{"formula": "CaMnGe", "sg": "P-62m", "xc": "r2SCAN", "enthalpy of formation [eV/atom]": -0.52}
{"formula": "Cr3F8", "sg": "P-1", "xc": "r2SCAN+U", "enthalpy of formation [eV/atom]": -2.93}
{"formula": "K3Cr4F12", "sg": "R-3", "xc": "r2SCAN+U+rVV10", "enthalpy of formation [eV/atom]": -2.92}
{"formula": "Ca3Pt4Al4", "sg": "I-43m", "xc": "r2SCAN", "enthalpy of formation [eV/atom]": -1.02}
{"formula": "Li5Zn4Pb", "sg": "I41/a", "xc": "r2SCAN", "enthalpy of formation [eV/atom]": -0.25}
{"formula": "Ba2CuMoO6", "sg": "I4/mmm", "xc": "r2SCAN+U", "enthalpy of formation [eV/atom]": -2.36}
{"formula": "Th2NiP2", "sg": "P63/mmc", "xc": "r2SCAN", "enthalpy of formation [eV/atom]": -1.49}
{"formula": "LaMg2Si2", "sg": "P4/mmm", "xc": "PBE", "enthalpy of formation [eV/atom]": -0.48}
{"formula": "Mn2RuGe", "sg": "F-43m", "xc": "r2SCAN", "enthalpy of formation [eV/atom]": -0.22}
{"formula": "TaFeP", "sg": "P-62m", "xc": "r2SCAN", "enthalpy of formation [eV/atom]": -0.65}
{"formula": "Mn2VGa", "sg": "Fm-3m", "xc": "PBE", "enthalpy of formation [eV/atom]": -0.20}
{"formula": "NaLa(O2)2", "sg": "I41/a", "xc": "r2SCAN", "enthalpy of formation [eV/atom]": -1.91}
{"formula": "LiAgCrO4", "sg": "Cmcm", "xc": "r2SCAN", "enthalpy of formation [eV/atom]": -1.62}
{"formula": "RbMgNbO4", "sg": "P21/m", "xc": "r2SCAN+rVV10", "enthalpy of formation [eV/atom]": -2.75}
{"formula": "HfRhPt", "sg": "P4/nmm", "xc": "r2SCAN", "enthalpy of formation [eV/atom]": -0.83}
{"formula": "In4SbAs3", "sg": "Pmn21", "xc": "r2SCAN+rVV10", "enthalpy of formation [eV/atom]": -0.30}
{"formula": "KInSe2", "sg": "R-3m", "case": "no spin", "xc": "r2SCAN+rVV10", "enthalpy of formation [eV/atom]": -1.06}
{"formula": "Ba2TiO3", "sg": "Immm", "xc": "r2SCAN", "enthalpy of formation [eV/atom]": -2.85}
{"formula": "K4MgCr2F11", "sg": "P42/mmc", "xc": "r2SCAN+U", "enthalpy of formation [eV/atom]": -3.17}
{"formula": "CaCO3", "sg": "Ama2", "xc": "PBE0", "enthalpy of formation [eV/atom]": -2.31, "lab value": "CaCO3 (calcite, R-3c): formation enthalpy -1206.9 kJ/mol (298 K)"}
{"formula": "CrMnAs", "sg": "F-43m", "xc": "r2SCAN", "enthalpy of formation [eV/atom]": -0.28}
{"formula": "PoO2", "sg": "Pbcn", "case": "no spin", "xc": "r2SCANh", "enthalpy of formation [eV/atom]": -1.04, "lab value": "PoO2 (Fm-3m): formation enthalpy -60 kcal/mol (298 K)"}
{"formula": "NiFeO3", "sg": "P-1", "xc": "r2SCAN+U", "enthalpy of formation [eV/atom]": -1.27}
{"formula": "LaAgBiSb", "sg": "P4/nmm", "xc": "r2SCAN", "enthalpy of formation [eV/atom]": -0.73}
{"formula": "LaZnSi", "sg": "P-6m2", "xc": "r2SCAN", "enthalpy of formation [eV/atom]": -0.72}
{"formula": "CrUS3", "sg": "Pnma", "xc": "r2SCAN", "enthalpy of formation [eV/atom]": -1.50}
{"formula": "ThNiSn", "sg": "Pnma", "case": "no spin", "xc": "r2SCAN", "enthalpy of formation [eV/atom]": -0.59}
{"formula": "BaTiS3", "sg": "P63mc", "xc": "r2SCAN", "enthalpy of formation [eV/atom]": -1.94}
{"formula": "CeCuSn", "sg": "P63mc", "xc": "r2SCAN", "enthalpy of formation [eV/atom]": -0.60}
{"formula": "Sr4Cu5O10", "sg": "P-1", "xc": "r2SCAN+rVV10", "enthalpy of formation [eV/atom]": -1.79}
{"formula": "SrIr2SiAs", "sg": "P4/nmm", "xc": "r2SCAN", "enthalpy of formation [eV/atom]": -0.80}
{"formula": "CsBeAuS2", "sg": "Fmmm", "xc": "HSEsol", "enthalpy of formation [eV/atom]": -0.96}